Simulation summary

With HSE06 on r2SCAN geometries, we obtain for an O atom (bonded to 3 In and 1 Zn; 3.80 Å from the defect) at an O vacancy holding one H (charge +1; as H on metal; the missing O was bonded to 2 In and 1 Zn; nearest metals In at 2.0 Å, In at 2.1 Å, Zn at 2.2 Å, Zn at 3.1 Å and Ga at 3.2 Å) in amorphous InGaZnO4 of low density (5.24 g/cm³) (remark: such values missed their lab check; a learned potential made the glass) a quadrupole coupling C_Q of ¹⁷O of 4.28 MHz.
Calculations on trifluoroacetylacetone (enol) adsorbed on amorphous SiO2 with 4.1 OH per nm² (non-dissociative adsorption, θ = 0.69 nm⁻²) with ωB97M-V//r2SCAN+rVV10 (remark: the same calculation in r2SCAN+rVV10 missed its lab check; one small patch, and a learned potential made the glass; the surface is metastable, as it has a lower form) yield an adsorption energy (negative if bound) of -1.05 eV.